A neutral vanadium vacancy defect (site 1 of 2) in GaV₃N [Cmcm] (30-site supercell, all Δμ = 0 relative to the elemental phases) was studied in DFT (PBEsol), where its defect formation enthalpy ΔHf equals 2.3 eV.